Computed values

Formula	Symmetry	Case	Method	Remark	Result
sodium bismuth sulfide	R-3m, rhombohedral	-	PBE	doubtful: it includes the strain energy of another functional's geometry	relative energy vs. the P4/mmm polymorph -100.5 meV/atom
CuAsCl4	C2/m, monoclinic	on the lattice of CuSbCl4	PBE+D3(BJ)	-	nearest-neighbor distance averaged over all atoms 2.516 Å; mean distance d_avg of the 6 nearest atoms from the As site 2.543 Å